Simulation summary

r2SCAN+rVV10 gives Y4AsPTe2 (No. 10) a mean energy of the filled phosphorus 3p states measured from the Fermi level of -3.41 eV, a Te 5s PDOS per atom integrated over occupied states of 1.6, a mean energy of the filled tellurium 5s states measured from the Fermi level of -12.40 eV, a Te 5p PDOS per atom integrated over occupied states of 4.6 and a mean energy of the filled tellurium 5p states measured from the Fermi level of -4.01 eV.
r2SCAN meta-GGA gives Tb5Tl3 (No. 193) an electronic density of states N(EF) with SO coupling of 1.07 per eV per atom.
r2SCAN meta-GGA gives MgRuP (P4/nmm) a calculated band gap of 0.0 eV.
r2SCAN+rVV10 predicts that C8H12NO5PS2 (No. 11) has an O 2p PDOS per atom integrated over occupied states of 4.7, an occupied O 2p band centre relative to the VBM of -3.73 eV, a N 2p PDOS per atom integrated over occupied states of 4.3, an occupied N 2p band centre relative to the VBM of -4.62 eV, a S 3p PDOS per atom integrated over occupied states of 3.1 and an occupied S 3p band centre relative to the VBM of -2.18 eV.
r2SCAN meta-GGA gives Ba2BiGaO6 (No. 166) a Vzz(Bi) of -2.90 ×10²¹ V/m², an asymmetry parameter η of the Bi EFG tensor of 0.00, an absolute value of eQV_zz/h at the bismuth nucleus of 29.5 MHz and a highest pure quadrupole resonance frequency of bismuth of 4.92 MHz.
r2SCAN meta-GGA gives Ba3Hf2O7 (No. 139) an average volume per atom of 16 Å3/atom.
r2SCAN+U shifted to the HSE06 gap gives LiCrAs2O7 (No. 5) a refractive index n (λ → ∞) of 1.82, a high-frequency dielectric constant of 3.31, a real part of the complex refractive index at 589 nm of 1.85, a Δn(λ → ∞) of 0.052, a birefringence Δn at 589 nm of 0.053 and an Abbe number of 43.
r2SCAN+rVV10 shifted to the HSE06 gap gives SrTmInBr6 (No. 163) a refractive index n (λ → ∞) of 1.89, a high-frequency dielectric constant of 3.57, a real part of the complex refractive index at 589 nm of 1.95, a Δn(λ → ∞) of 0.020, a birefringence Δn at 589 nm of 0.021 and an Abbe number of 19.